Simulation summary

Gd2AsO2 [I4/mmm]
functional: SCAN+rVV10
volume: 18.4 Å^3/atom